DFT results

Calculations on initially bare α-Al2O3(0001), after adsorbing 7.3 HF per nm² (1.37 nm² cell) with r²SCAN+rVV10 (remark: a rebuilt layer, which a real surface needn't reach; from a provisional projection) yield a mean F-Al ICOHP for added F bonded to 2 Al of -4.90 eV and a mean F-Al bond order (ICOBI) for added F bonded to 2 Al of 0.35.